hydrogen adatom on iridium (100)
functional: r²SCAN+rVV10
closest Ir separation at the diffusion saddle point (lowest-barrier hop): 1.62 angstrom
vertical distance above the clean surface's outermost atom at the saddle of the minimum-barrier hop: 1.47 angstrom
QTAIM (Bader) charge at the saddle point of the lowest-barrier hop: -0.08 e
size of the adatom's Hirshfeld spin moment at the activated state of the easiest hop: 0.00 Bohr magnetons